{"formula": "vacuum-separated HfO2 (100) slab containing 6 cation planes and constructed from the antipolar orthorhombic structure (space group Pbca)", "case": "planes indexed in a 10.0 × 5.2 × 5.0 Å lattice, strained by -3% along both in-plane axes, bare surfaces", "xc": "r2SCAN+rVV10", "remark": "not checked against measurements; it may have no barrier to the lower form; only metastable", "magnitude of the cation off-centring relative to the anions, parallel to the surface, at the centre of the film [angstrom]": 0.214, "magnitude of the out-of-plane cation off-centering relative to the anions at the slab center [angstrom]": 0.005}